DFT results

cubic KSF (Fm-3m) by an estimate of Eu²⁺'s light (r2SCAN+U ΔSCF and a learned potential's force constants) → estimated Stokes shift of Eu²⁺ 0.18 eV, estimated width of Eu²⁺'s emission band at 300 K 164 meV